Simulation summary

PBEsol+D3 gives Li$_5$PS (P4/mmm) an average electron effective mass of 0.49 m_0.